Computed values

## tetragonal ordered SrMg₀.₅Zn₀.₅ in P4/mmm, (110) facet, 13.7 Å thick film
DFT-r2SCAN results
work function Φ: 2.71 eV

## rhombohedral Y₃Sc₂ in R3̄m, (112̄0) facet, 6.8 Å thick film
DFT (LDA) results
work function Φ: 3.17 eV

## orthorhombic FeGeOS in P2₁2₁2₁, (010) facet, 3.6 Å thick film
DFT-r2SCAN results
remark: doubtful
work function Φ: 4.94 eV

## Cu₈Al, thin film exposing the (100) face, ~8 Å thick ({110} of the parent cubic lattice)
DFT-PBEsol results
remark: doubtful
work function Φ: 4.59 eV

## tetragonal SrAuCuGe₂ in I4̄m2, (100) facet, 10.9 Å thick film
r2SCAN+SOC results
work function Φ: 3.94 eV

## cubic TaMn₂Ge in Fm3̄m, (110) facet, 10.4 Å thick film
DFT (LDA) results
remark: doubtful
work function Φ: 4.88 eV

## orthorhombic Hf₃NbCN₂ in Imm2, (010) facet, 4.5 Å thick film
DFT-HSE06 results
work function Φ: 2.87 eV

## tetragonal Ir₄Cu in I4/m, (101) facet, 12.8 Å thick film
DFT (LDA) results
work function Φ: 5.22 eV

## tetragonal MoPt₃Cu₂ in P4/mmm, (110) facet, 11.7 Å thick film
HISS results
work function Φ: 4.99 eV

## tetragonal Co₂NiCu₂ in I4mm, (110) facet, 6.9 Å thick film
HISS results
work function Φ: 4.08 eV

## ZnNbF6 in P312, (11-20) surface, 12.5 Å film
DFT-r2SCAN results
work function Φ: 4.89 eV

## orthorhombic PtCu₅Zn₆ in Immm, (001) facet, 5.7 Å thick film
DFT-PBEsol results
work function Φ: 4.51 eV

## monoclinic La₂Ru₂Ga₂C in C2/m, (100) facet, 12.9 Å thick film
DFT-HSE06 results
work function Φ: 3.55 eV

## tetragonal Y₅Pd₄In in P4/mmm, (101) facet, 10.3 Å thick film
rev-vdW-DF2 results
remark: doubtful: the cells may differ in a second way, such as a distortion that only some of them made, so their differences needn't come from the stated change
work function Φ: 3.82 eV

## trigonal La₂Pd₆Sn in P3̄m1, (101̄1) facet, 3.9 Å thick film
DFT-PBEsol results
work function Φ: 3.19 eV

## tetragonal YCu₄Al₂ in I4/mmm, (101) facet, 7.9 Å thick film
HISS results
remark: doubtful
work function Φ: 4.85 eV

## trigonal Ag₅Al in P3̄m1, (101̄0) facet, 10.0 Å thick film
DFT-PBEsol results
work function Φ: 4.32 eV

## Ru3CuAl2 in P-3m1, (11-20) surface, 4.2 Å film
HISS results
work function Φ: 4.37 eV

## Ag5Al3, (100) film, about 9 Å thick ({103} on the underlying tetragonal axes), with Pd for the outermost Ag
DFT-PBEsol results
work function Φ: 4.60 eV

## orthorhombic TiRh in Cmcm, (001) facet, 8.5 Å thick film
DFT-HSE06 results
work function Φ: 4.47 eV

## hexagonal Ta₂Ni₃Ge in P6₃/mmc, (101̄0) facet, 4.2 Å thick film
DFT-PBEsol results
work function Φ: 4.30 eV

## MgZrCo2 in Fm-3m, (110) surface, 6.5 Å film
HSEsol+SOC results
work function Φ: 3.98 eV

## La2PdIn2 in C2/m, (010) surface, 4.0 Å film
TASK results
work function Φ: 2.84 eV

## orthorhombic Mg₅Rh₆Cu in Immm, (001) facet, 13.0 Å thick film
DFT-PBEsol results
work function Φ: 4.19 eV